Formula; Space group; Theory; Magnetization M [Bohr magnetons per atom]
strontium rhenium oxide (SrReO3); Pnma; DFT (r2SCAN); 0.0